1. AgGa9In2 (P4/mmm), V_In^0 defect, simulation box of 24 atoms: LDA mean density of states in a window of roughly ±0.4 eV centred on EF 0.413 states/eV per atom
2. Hf2RhAu3 (P4mm): HSE06 mean density of states in a window of roughly ±0.4 eV centred on EF 0.337 states/eV per atom
3. La2PTe (R-3m), Se_Te defect, on 1 of 7 sublattice sites: LDA mean density of states in a window of roughly ±0.4 eV centred on EF 0.384 states/eV per atom
4. MoNbV2 (P4/mmm): HSE06 mean density of states in a window of roughly ±0.4 eV centred on EF 1.067 states/eV per atom
5. Fe2Ni3Pt3 (Pmmm): PBEsol mean density of states in a window of roughly ±0.4 eV centred on EF 0.959 states/eV per atom, spin polarization near the Fermi level -50.33 %, maximum spin magnetic moment on a single atom 3.095 μB
6. MgPt7 (Fm-3m), Ag_Pt defect (next to 12 Pt), on 1 of 28 sublattice sites: r2SCAN+SOC mean density of states in a window of roughly ±0.4 eV centred on EF 0.916 states/eV per atom
7. AlMo2Ti (F-43m): r2SCAN mean density of states in a window of roughly ±0.4 eV centred on EF 0.864 states/eV per atom
8. AlPt3Si4Y2 (P-4m2), N_i^0 defect, simulation box of 30 atoms: BLYP mean density of states in a window of roughly ±0.4 eV centred on EF 0.317 states/eV per atom
9. N7NbTa6 (Amm2), N_i^0 defect, simulation box of 28 atoms: HSE06 mean density of states in a window of roughly ±0.4 eV centred on EF 0.121 states/eV per atom
10. MnCo3Ga4 (P4/mmm): PBEsol mean density of states in a window of roughly ±0.4 eV centred on EF 0.535 states/eV per atom, spin polarization near the Fermi level -4.72 %, maximum spin magnetic moment on a single atom 2.368 μB
11. δ-Al3Ni2 (P-3m1): PBEsol mean density of states in a window of roughly ±0.4 eV centred on EF 0.289 states/eV per atom
12. Al3CuY2 (P63/mmc): r2SCAN+D3(BJ)-ATM mean density of states in a window of roughly ±0.4 eV centred on EF 0.574 states/eV per atom
13. Al6CoCu3Ni2 (Cmmm): AM05 mean density of states in a window of roughly ±0.4 eV centred on EF 0.322 states/eV per atom
14. Al3CuNi2 (P21/m), Al_Ni^0 defect (site 1 of 2), simulation box of 24 atoms: AM05 mean density of states in a window of roughly ±0.4 eV centred on EF 0.252 states/eV per atom
15. Mn2CoPdNi4 (Pmmm), Ru substituting for Co, 1 in 4: r2SCAN mean density of states in a window of roughly ±0.4 eV centred on EF 0.698 states/eV per atom, spin polarization near the Fermi level -23.88 %, total magnetic moment per cell 46.36 μB, maximum spin magnetic moment on a single atom 3.737 μB
16. Fe4GaTi5 (P4/mmm): WC mean density of states in a window of roughly ±0.4 eV centred on EF 0.702 states/eV per atom